Computed values

Within LDA, LaScB2O6 (R-3) (uniaxial strain ∥ [11-20]: +1.5%) (remark: doubtful) is found to have a hole mass (harmonic mean over directions) of 1.794 m_e. Within r²SCAN, Pb2ZrTiO6 (Pmm2) (remark: doubtful) is found to have a hole mass (harmonic mean over directions) of 0.540 m_e.